{"compound": "SO3", "space_group": "P21/c", "system": "(102)-oriented surface", "method": "r²SCAN+rVV10", "surface energy per unit area [J/m^2]": 0.13}
{"compound": "Sn6Mn6Er", "space_group": "P6/mmm", "system": "(10-11)-oriented surface", "method": "RPBE", "surface energy per unit area [J/m^2]": 0.87}